## unsupported (001) nanosheet comprising 3 cationic layers of m-ZrO2 (P21/c), bare
r2SCAN+rVV10 results
remark: not checked against measurements; it may have no barrier to the lower form; only metastable
mean QTAIM charge of the cations in cation plane 1 from the surface with the higher vacuum level: 2.60 e
mean QTAIM charge of the cations in cation plane 2 from the surface with the higher vacuum level: 2.67 e
mean QTAIM charge of the cations in cation plane 3 from the surface with the higher vacuum level: 2.58 e

## unsupported (010) nanosheet comprising 6 cationic layers of m-HfO2 (P21/c), with 1 × (O added as a peroxide) on each face per 26 Å² cell
r2SCAN+rVV10 results
remark: not checked against measurements
average Bader charge on the cations of cation plane 1, counting inwards from the surface (mean of the two sides): 2.62 e
average Bader charge on the cations of cation plane 2, counting inwards from the surface (mean of the two sides): 2.65 e
average Bader charge on the cations of cation plane 3, counting inwards from the surface (mean of the two sides): 2.65 e

## free-standing Hf0.5Zr0.5O2 slab (parent phase: polar orthorhombic Pca21, orientation: (001), cation layers: 2), polar axis c, Hf and Zr in alternate planes, with 1 × (F⁻ added on the positive face and O replaced by F on the negative face) per 26 Å² cell
r2SCAN+rVV10 results
remark: not checked against measurements; it may have no barrier to the lower form; only metastable
⟨q_Bader⟩ of cations in cation layer 1 (numbered from the surface that P points to): 2.62 e
⟨q_Bader⟩ of cations in cation layer 2 (numbered from the surface that P points to): 2.64 e